DFT results

formula & symmetry & theory & bulk modulus K [GPa] \\
\hline
A15 Mo3Ge & - & r²SCAN & 252 \\
V3Al & Cmcm & HSE & 179 \\
Nb-Ag-Cu compound NbAgCu4 & No. 216 & GGA-PBEsol & 176 \\
SrTiH4 (strontium titanium hydride) & No. 166 & HSE & 73 \\
Sr2HfIrO6 (strontium hafnium iridium oxide) & No. 12 & GGA-PBEsol & 182 \\
Si2CP4 & No. 41 & PET-OMat-S (machine-learned potential) & 26 \\
NaBiZr2O6 (sodium bismuth zirconium oxide) & No. 12 & GGA-PBEsol & 46 \\
CaGe2S3 & No. 164 & GGA-PBEsol & 68 \\
La-Cd-Sn compound La5Cd2Sn & No. 140 & PET-OMat-S (machine-learned potential) & 38 \\
LiNbRuSi (lithium niobium ruthenium silicide) & No. 216 & LDA & 201 \\
ordered W0.0625Mo0.9375 & No. 221 & r²SCAN & 276 \\
BeCd4STe4 & No. 160 & PET-OMAD-S (machine-learned potential) & 46 \\
Ba3ScO (barium scandium oxide) & No. 221 & MACE-MPA-0 (machine-learned potential) & 23 \\
Ta-Ti-Pt compound TaTi5Pt2 & No. 115 & PET-OMat-S (machine-learned potential) & 166 \\
ordered Cs1.5Rb0.5PdH2 & No. 38 & PET-MAD-S 1.6+D3(BJ) (machine-learned potential) & 16 \\
Mo-Pt-Pd compound Mo4Pt5Pd & No. 123 & PET-MAD-S 1.6 (machine-learned potential) & 240 \\